Task: estimate the DFT (r2SCAN) result for Ca(SCN)2 (space group C2/c).
Answer: maximum polar-mode LO frequency ω_LO 2126 cm⁻¹